| Compound | Symmetry | Theory | Result |
|---|---|---|---|
| HfZr2S6 | C2/m | r2SCAN+rVV10 | in-plane effective electron mass m*e,∥ 0.54 m₀; electron DOS effective mass 1.8 m₀; effective density of states at the conduction band edge at 300 K 6.1e+19 cm⁻³; ΔE to next CB 0.19 eV; hole eff. mass 0.81 m₀; in-plane effective mass of holes 2.7 m₀ |
| HfSe | P63/mmc | r²SCAN | CIE L* 74; CIE a* 2; b* (CIELAB color) 0.00; chroma in the CIE L*a*b* colour space 2 |
| Cd3(AsO4)2 | P-1 | r2SCAN shifted to the HSE06 gap | static refractive index n(0) 1.86; electronic part of the relative permittivity (εel) 3.46; refractive index at 589 nm 1.90; optical anisotropy Δn in the long-wavelength limit 0.065; 589 nm birefringence 0.065; Abbe number 32 |
| NbVMn | Amm2 | r²SCAN | mean Bader effective charge QB of Nb 0.56 e; mean Bader effective charge QB of V 0.12 e; mean Bader effective charge QB of Mn -0.68 e |